{"formula": "ScIrGa", "sg": "P-62m, No. 189", "xc": "r2SCAN", "modulus of elasticity in shear [GPa]": 32.8, "E [GPa]": 92}